With r2SCAN+rVV10, we obtain for a 2D sheet of monoclinic Sn$_3$O$_4$ (P2$_1$/c) (thickness 1 layer) an ionization energy of 5.62 eV.
With HSE06, we obtain for the (11-20) surface of Cs2FeF6 (P-3m1) (12.2 Å film) an ionization energy of 7.77 eV.
Calculations on the (11-20) surface of NaCuBrI (P3m1) (10.8 Å film) with PBEsol yield an ionization energy of 4.46 eV.
With r²SCAN, we obtain for the hexagonal AuCaSb(10-10) surface (P6$_3$mc) (film 8.1 angstroms in thickness) an ionization energy of 4.32 eV.
Calculations on the wurtzite CdTe(10-10) surface (film 4.0 angstroms in thickness) with r2SCAN+rVV10 yield an ionization energy of 5.57 eV. Experimentally, CdTe (F-43m) has an ionisation energy of 5.8 eV.
With r2SCAN+D3(BJ), we obtain for a sheet of CdBr2 (P63mc) (4 layers) an ionization energy of 7.57 eV.
With PBEsol, we obtain for the monoclinic GaBaLiP$_2$(100) surface (C2/m) (film 10.8 angstroms in thickness) an ionization energy of 3.30 eV.
With HISS, we obtain for the tetragonal CaSr$_3$S$_4$(110) surface (P4/mmm) (film 11.8 angstroms in thickness) an ionization energy of 5.54 eV.
With r²SCAN, we obtain for the rhombohedral AlZnSbTe(11-20) surface (R3m) (film 8.7 angstroms in thickness) an ionization energy of 5.29 eV.
Calculations on the monoclinic NiYF$_5$(100) surface (C2/c) (film 8.1 angstroms in thickness) with PBEsol (remark: not the ground state) yield an ionization energy of 6.75 eV.
With PBEsol, we obtain for the tetragonal GaZn$_2$AgS$_4$(100) surface (I-42m) (film 11.0 angstroms in thickness) an ionization energy of 6.14 eV.
With r²SCAN, we obtain for the (100) surface of In2AlNP2 (Imm2) (9.4 Å film) an ionization energy of 5.22 eV.
Calculations on the monoclinic Bi$_2$O$_2$Se(100) surface (C2/c) (film 8.3 angstroms in thickness) with r²SCAN yield an ionization energy of 4.70 eV. In the lab, Bi2O2Se (I4/mmm) shows an ionisation energy of 5.1 eV (n-type, valence band level).
Calculations on a sheet of Pd2SeS3 (Pc) (1 layer) with r2SCAN+rVV10 yield an ionization energy of 5.48 eV.
Calculations on the orthorhombic NiRb$_2$S$_2$(100) surface (Immm) (film 10.3 angstroms in thickness) with EV93 yield an ionization energy of 1.82 eV.
Calculations on the rhombohedral AlInSb$_2$(11-20) surface (R3m) (film 4.5 angstroms in thickness) with r²SCAN yield an ionization energy of 5.21 eV.